{"formula": "Zr3Sn", "sg": "Cmcm", "case": "(001) surface, 5.1 Å film", "xc": "HSE06", "computed energy band gap [eV]": 0.0, "measured": "bulk Zr3Sn (A15, Pm-3n): band gap = 0 eV (a metal, no gap)"}
{"formula": "Ga7Te10", "sg": "R32", "case": "C substituting for Ga (site 1 of 3), 1 in 14", "xc": "PET-OMat-S+D3(BJ) (machine-learned potential)", "energy of substitution [eV]": 3.9}